Computed values

Within r2SCAN+rVV10, ordered AlSb0.5As0.5 (space group #25) is found to have a mean atomic volume of 25.8 Å3/atom. Ag11Cd6HfSn5MoTe12Se12 (space group #1) was studied in r2SCAN+rVV10, where its density ρ equals 5.95 g/cm3, its E_hull (compound itself excluded from the hull) equals 153 meV/atom and its cohesive energy per atom equals 3.11 eV per atom. LiMg3Pt2Ga2 (space group #156) was studied in DFT-r2SCAN, where its net magnetic moment μ equals 0.00 Bohr magnetons per atom. PmB6 (space group #221) was studied in DFT-r2SCAN, where its mean atomic volume equals 10.0 Å3/atom. The (111) surface of NiGaAl (space group #216) (NM calculation) was studied in DFT-r2SCAN, where its surface energy per unit area equals 1.40 J m-2. Al35P36H3 (space group P3m1) was studied in DFT-r2SCAN, where its density ρ equals 2.30 g/cm3, its E_hull (compound itself excluded from the hull) equals 18 meV/atom and its cohesive energy per atom equals 4.13 eV per atom. Ti5CN4 (space group R-3m) was studied in DFT-r2SCAN, where its surface energy of the most stable facet and termination equals 1.56 J m-2 and its work function Φ for the most stable facet and termination equals 2.99 eV. Within DFT-r2SCAN, CsNa2SrPt6B2 (space group #191) is found to have an E_form of -0.52 eV per atom. BaLu2Te4 (space group #62) was studied in DFT-r2SCAN, where its bulk modulus B0 equals 44 GPa. Within DFT-r2SCAN, Mo3ReC2 (space group #187) is found to have an E_form of 0.02 eV per atom. Within DFT-HSE06, KTl3Cr2V2F12 (space group #115) is found to have a computed band gap including spin-orbit coupling of 2.11 eV. Sn5B2O13 (space group P2) was studied in the study of doping limits (r2SCAN, against HSE06's band edges), where its p-type doping limit relative to the valence band maximum equals 1.40 eV.